Simulation summary

the aqueous cleavage of the Si-O bond of SiF3-OSiH3 (a cluster model of SiO2) by HF2⁻, 3 further explicit waters, etchant at 1 mol/L, an alternative to the lowest path found, associative path | ωB97M-V/SMD//B3LYP-D4 (remark: this method missed its lab check; rough, as a constrained structure stands in for a saddle) | Gibbs energy barrier at 25 °C (largest rise from the reactants or any minimum reached first): 31.0 kJ/mol
wet-etch step in which HF and H₃O⁺ in water jointly break the Si-N bond of the SiCN cluster model Si(NH₂)₃-N(CH₃)SiH₃, 3 additional explicit water molecules, 1 M preassociated etchant, associative pathway | PBE0-D3(BJ)/SMD//B3LYP-D4 (remark: this method missed its lab check; probably overstates the barrier, as another protonated group would leave first; a lower path may exist; ωB97M-V's Si-N barriers are far below those from measured etch rates) | Gibbs energy barrier at 25 °C (largest rise from the reactants or any minimum reached first): 43.1 kJ/mol | log10 of the Eyring rate per bond in s⁻¹ (25 °C, 1 mol/L of preassociated etchant): 5.2
the aqueous cleavage of the Si-N bond of Si(NH2)(OH)2-NHSiH3 (a cluster model of silicon nitride) by HF, 3 further explicit waters, etchant at 1 mol/L, associative path | DLPNO-CCSD(T)/CBS//B3LYP-D4 plus ωB97M-V/SMD solvation (remark: this method missed its lab check; probably overstates the barrier, as another protonated group would leave first; ωB97M-V's Si-N barriers are far below those from measured etch rates) | Gibbs energy barrier at 25 °C (largest rise from the reactants or any minimum reached first): 68.0 kJ/mol | log10 of the Eyring rate per bond in s⁻¹ (25 °C, 1 mol/L of etchant): 0.9
HF₂⁻ attack on an Y(OH)F(H₂O)-OY(OH)₂(H₂O) cluster representing Y₂O₃ with Y–O bond rupture in aqueous medium, extra explicit H2O: 3, etchant: 1 mol/L, path: alternative to lowest found, mechanism: metal binds incoming group first | PBE0-D3(BJ)/SMD//B3LYP-D4 (remark: this method missed its lab check; the metal has fewer neighbors than in many solids, so may react far more easily than its film; the metal may hold too few waters; ωB97M-V's barriers on metals are below measured ones; forms with a further bridge, which can be much lower, were left out) | Gibbs energy barrier at 25 °C (largest rise from the reactants or any minimum reached first): 40.0 kJ/mol
the aqueous oxidation of the Si-Si bond of SiF2-Si on an edge of a ten-atom cage cut from silicon and capped with H, as on a (100) face (a cluster model of silicon) by peracetic acid, 3 further explicit waters, etchant at 1 mol/L, multistep oxidation | ωB97M-V/C-PCM//B3LYP-D4 (remark: this method missed its lab check) | Gibbs energy barrier at 25 °C (largest rise from the reactants or any minimum reached first): 71.5 kJ/mol | log10 of the Eyring rate per bond in s⁻¹ (25 °C, 1 mol/L of etchant): 0.3
aqueous oxidation of the Si-Sb bond of SiH2(OH)-SbH2 (a cluster model of antimony-doped silicon) by peracetic acid, reactants plus 3 explicit H2O, etchant conc. 1 M, multistep oxidative route | ωB97M-V/SMD//B3LYP-D4 (remark: this method missed its lab check; B3LYP-D4 and ωB97M-V disagree, so the saddle may be misplaced) | Gibbs energy barrier at 25 °C (largest rise from the reactants or any minimum reached first): 91.1 kJ/mol | log10 of the Eyring rate per bond in s⁻¹ (25 °C, 1 mol/L of etchant): -3.2 | log10 of the second-order Eyring rate constant per bond in L mol⁻¹ s⁻¹ (25 °C, dilute limit): -3.2
the aqueous cleavage of the Si-O bond of Si(OH)3-OAs(OH)2 (a cluster model of arsenic-doped oxide) by water, 3 further explicit waters, in pure water, associative path | PBE0-D3(BJ)/SMD//B3LYP-D4 (remark: this method missed its lab check) | Gibbs energy barrier at 25 °C (largest rise from the reactants or any minimum reached first): 72.8 kJ/mol | log10 of the Eyring rate per bond in s⁻¹ (25 °C, in pure water): 0.0
reaction of the SiO₂ model cluster Si(OH)₂F-OSi(OH)₃ with OH⁻ and N(CH₃)₄⁺ in water that breaks the Si–O bond, 3 additional explicit water molecules, 1 M preassociated etchant, associative pathway | PBE0-D3(BJ)/SMD//B3LYP-D4 (remark: this method missed its lab check) | Gibbs energy barrier at 25 °C (largest rise from the reactants or any minimum reached first): 49.3 kJ/mol | log10 of the Eyring rate per bond in s⁻¹ (25 °C, 1 mol/L of preassociated etchant): 4.2